## a-InGaZnO4 (low density, 5.53 g/cc), In atom (with a share of the trapped electrons; neighbours O at 2.09, 2.15, 2.22 and 2.28 Å; nearest metal In at 2.68 Å; 4.54 Å from the defect) at an O vacancy holding one H (charge -1; as H on metal; the missing O was bonded to 1 In, 1 Ga and 1 Zn; nearest metals Ga at 1.8 Å, Zn at 1.9 Å, In at 2.6 Å, Ga at 2.8 Å and Ga at 3.4 Å)
r2SCAN ΔSCF results
remark: not checked against measurements; a learned potential made the glass; metals trap two of the electrons, and in HSE06 such forms are almost never as stable as charge +1; without the cell's charged background, about 0.2 eV higher per unit of positive charge
core-electron binding energy shift ΔCEBE of In 3d from the In mean in the defect-free film: -0.21 eV